Within LDA, tetragonal barium molybdate(VI) (at 3 GPa) (remark: doubtful) is found to have a hole effective mass mh* harmonically averaged over directions of 2.652 mₑ.
lanthanum yttriate (space group P3m1) (at 3 GPa) was studied in LDA (remark: doubtful), where its hole effective mass mh* harmonically averaged over directions equals 1.113 mₑ.
Within GGA-PBEsol, rubidium azide (space group P4/mmm) (at 12 GPa) (remark: doubtful) is found to have a hole effective mass mh* harmonically averaged over directions of 1.419 mₑ.
wurtzite boron monophosphide was studied in GGA-PBE, where its hole effective mass mh* harmonically averaged over directions equals 0.366 mₑ.
Within GLLB-SC, GaAl2As3 (space group I-4m2) is found to have a hole effective mass mh* harmonically averaged over directions of 0.228 mₑ.
Within GGA-PBEsol, copper vanadium selenide (space group P-43m) is found to have a hole effective mass mh* harmonically averaged over directions of 0.556 mₑ.
AlBPSb (space group P3m1) was studied in GGA-PBEsol, where its hole effective mass mh* harmonically averaged over directions equals 0.276 mₑ, its VRH shear modulus G equals 58.64 GPa, its Hill Young's modulus EH equals 144.8 GPa, its C11 equals 181.5 GPa and its C12 equals 49.06 GPa.
In4P3As (space group I-42m) was studied in LDA, where its hole effective mass mh* harmonically averaged over directions equals 0.073 mₑ, its VRH shear modulus G equals 32.97 GPa, its Hill Young's modulus EH equals 85.32 GPa, its C11 equals 97.47 GPa and its C12 equals 54.72 GPa.